MACE-MPA-0 (machine-learned potential) run on Ga2GdIr2 [I4/mmm] finished: atomic volume = 18.2 Å³ per atom
rSCAN run on GaInSe2Te2Zn [C2] finished: calculated band gap Eg = 1.12 eV
HSE06 run on Mg4MnSe2Te3 [Imm2] (remark: not the ground state) finished: maximum atom-resolved spin moment = 4.655 μB
PBEsol run on GaHfZnZr [I-4m2] finished: minimum optical phonon frequency ω_min at the Γ point (imaginary modes negative) = 138.9 1/cm
HSE06 run on Co2NbSi2Ta [P-4m2] finished: atomic volume = 14.4 Å³ per atom
optB88-vdW run on HgCaC4N4S4 [I-4] finished: harmonic average of the effective mass of holes over crystal directions = 7.346 m_0
HSE06 run on IrPt3 [Cmmm] finished: calculated band gap Eg = 0.00 eV
PBEsol run on Pt3W2 [I4/mmm] finished: DOS within ~0.2 eV of EF = 0.769 states/eV per atom, G_VRH = 136.2 GPa, Young's modulus E in the Hill approximation = 355.7 GPa, elastic constant C11 = 570.2 GPa, elastic constant C12 = 117.3 GPa, elastic constant C13 = 223.7 GPa
HSE06 run on N4VZr3 [Pmm2] (remark: doubtful: it includes the strain energy of another functional's geometry) finished: heat of formation = -1.52 eV atom⁻¹
PET-OMat-S (machine-learned potential) run on BeS [P4_2/mnm] finished: energy relative to wurtzite = 42.82 meV per atom
BEEF-vdW run on Cr3Si-type Mo3Si finished: DOS within ~0.4 eV of EF = 0.480 states/eV per atom
HSE06 run on P3Y2Zr [Fmmm] finished: calculated band gap Eg = 0.00 eV
r2SCAN run on Co2MgSi2Sr [P-3m1] (remark: without LO-TO splitting) finished: top zone-centre optical mode = 388 1/cm
OFR2 run on Co2TaAl3 [Cmmm] finished: atomic volume = 13.3 Å³ per atom
sX-LDA run on AlP [P4_2/mnm] finished: atomic volume = 20.9 Å³ per atom
OFR2 run on C4CrSi2W [P3m1], on the lattice of WMoSi2C4 finished: DOS within ~0.2 eV of EF = 0.309 states/eV per atom, spin polarization near the Fermi level = 38.65 %, maximum atom-resolved spin moment = 2.235 μB
RS-DDH run on rock-salt BaTe [Fm-3m], +1.5% biaxial strain in the (001) plane finished: calculated band gap Eg = 2.60 eV
mBEEF run on Ca2N2PtSb [Pmmm] finished: heat of formation = -0.52 eV atom⁻¹
PET-MAD-S 1.6 (machine-learned potential) run on AuMoZr2 [P4/mmm] (remark: without LO-TO splitting) finished: top zone-centre optical mode = 219 1/cm
r2SCAN run on AlReSn [P4/nmm] finished: atomic volume = 16.7 Å³ per atom
PBEsol run on Hf2N2Te [Immm] (remark: without LO-TO splitting) finished: top zone-centre optical mode = 661 1/cm
HSE06 run on CdOSrTe [P6_3mc] finished: atomic volume = 26.0 Å³ per atom
LMBJ run on GeSiC2 [R3m], at 10 GPa finished: calculated band gap Eg = 0.96 eV
HSE06 run on Rh2Ru [Immm] finished: DOS within ~0.2 eV of EF = 0.653 states/eV per atom, Fermi velocity averaged over the Fermi surface = 6.716 10⁵ m/s
r2SCAN run on BaO6SrTeZn [Cm] finished: conduction-band effective mass = 0.28 m_0
rev-vdW-DF2 run on rhombohedral BN, +2% uniaxial strain along [11-20], other dimensions held finished: energy difference ΔE with respect to the unstrained lattice = 9.380 meV per atom, uniaxial normal stress (compression negative) = 16.76 GPa
r2SCAN run on C4Ru2VW [Pmm2] finished: DOS within ~0.2 eV of EF = 0.195 states/eV per atom
PET-OMAD-S (machine-learned potential) run on AgAl4Au3 [I4mm] finished: highest Γ-point phonon frequency of the simulation cell = 332.7 1/cm
LDA run on BrI3O4Y4 [Cm] finished: calculated Eg (direct) = 3.153 eV
r2SCAN run on Ga2O3 [C2/m] finished: atomic volume = 11.0 Å³ per atom
HSE06 run on CaMgSe2 [P4/mmm], -1.5% biaxial strain in the (100) plane, other dimensions held finished: calculated band gap Eg = 2.14 eV
MACE-MPA-0 (machine-learned potential) run on quaternary Heusler CoMnNiSn [F-43m] finished: minimum optical phonon frequency ω_min at the Γ point (imaginary modes negative) = 171.1 1/cm